At the r2SCAN+D3(BJ) level, SrS$_2$O$_6$ (R3, #146) (remark: doubtful) shows a reciprocal of the direction-averaged inverse hole effective mass of 2.083 m₀.
According to optPBE-vdW, CoAg$_2$Cu (P4/mmm, #123) has a net magnetic moment μ of 0.43 μB/atom.